Calculated properties

compound & symmetry & case & theory & result & experiment \\
\hline
monoclinic barium bismuth oxide & C2/m & - & GGA-PBEsol & lattice constant a 10.59 Å; lattice constant b 6.124 Å; lattice constant c 6.185 Å & a = 4.354 Å (perovskite, pseudo-cubic cell parameter of monoclinic crystal, powder x-ray diffraction, on the paper's own axes) \\
Ca2Pt3Sb & R-3m & neutral Sb-on-Ca antisite, 24-atom cell & r²SCAN & density of states within about 0.4 eV of the Fermi energy 0.374 states/eV per atom & - \\